Calculated properties

PBEsol ΔSCF on r²SCAN+rVV10 geometries run on fluorinated α-Al2O3(1-102), with 8.2 terminal F and 8.2 bridging F per nm², surface Al atom (bonded to 3 F and 3 O; 1.6 Å below the surface's top heavy atom; one of 10 alike) (remark: its lab check passed, but had no case like this; the surface is metastable, as it has a lower form) finished: core-level Al 2p3/2 binding-energy shift (relative to the substrate's own line) = 0.20 eV